Computed values

formula & space group & functional & calculated largest E_g near the Fermi energy [eV] & calculated occupied-unoccupied gap [eV] & measured \\
\hline
MoO₃-II & P2₁/m & r2SCAN+rVV10 & 2.328 & 2.328 & MoO3 (Pnma): band gap = 2.9 eV (direct) \\